First-principles data

Compound; Theory; Direction-averaged linear expansion coefficient α_L(300 K) computed with the r2SCAN functional [ppm/K]; Average linear thermal expansion coefficient from 300 to 1000 K calculated with r2SCAN [ppm/K]; Average Grüneisen parameter at room temperature (r2SCAN); Constant-volume thermal pressure coefficient at room temperature from the r2SCAN functional [MPa/K]
corundum-type Mg4Nb2O9; r2SCAN, quasi-harmonic to first order; 8.5; 10.3; 1.39; 3.94